Calculated properties

We ran HSEsol on a (110) slab of Ce-Ru-Al compound Ce2Ru2Al [Cmce, orthorhombic] (10.1 Å film) (remark: doubtful: it includes the strain energy of another functional's geometry) and found that its γ_surf is 1.14 J m-2. We ran rev-vdW-DF2 on Cu2VSe2S2 [Cmm2] and found that its density of electronic states g(E) within roughly 0.4 eV on either side of the Fermi level is 0.661 states/eV per atom and its energy relative to the composition-weighted average of Cu2VS4 and Cu2VSe4 in their P-42m forms is -3.774 meV per atom. We ran r2SCAN on the scandium indium aluminum nitride Sc5In2AlN8 [C222, orthorhombic] and found that its calculated widest gap in the density of states around E_F is 1.238 eV and its calculated energy gap between occupied and unoccupied states is 1.238 eV. When a neutral Cr vacancy defect (Vac(Cr)) in mercury chromium fluoride HgCrF6 [R-3, rhombohedral] (32-atom cell, from the pure elements) is calculated with r2SCAN, the defect formation enthalpy ΔH_f is 14.22 eV. We ran PBEsol on a neutral Se-on-Rh antisite (Se(Rh)) in lanthanum rhodium selenide LaRh6Se8 [R-3, rhombohedral] (30-atom cell) and found that its density of electronic states g(E) within roughly 0.4 eV on either side of the Fermi level is 0.482 states/eV per atom. When a sheet of Hf3PtS8 [P2/m] (2 layers) is calculated with rVV10, the harmonic average of the effective mass of holes over crystal directions is 0.491 m₀. We ran HSE06 on K2NaLiAg4I8 [P222] and found that its photon energy at which the absorption coefficient reaches 10 μm⁻¹ is 3.942 eV, its R(589 nm) is 11.64 %, its 589 nm refractive index is 2.036, its extinction coefficient at 589 nm is 0.000, its 193 nm refractive index is 2.162 and its extinction coefficient at 193 nm is 0.898. When Nb2Ta2SeS11 [Pm, monoclinic] is calculated with r²SCAN+D3(BJ), the mean bond length at the Ta site for 8-fold coordination is 2.535 Å and the mean bond length at the Nb site for 8-fold coordination is 2.556 Å.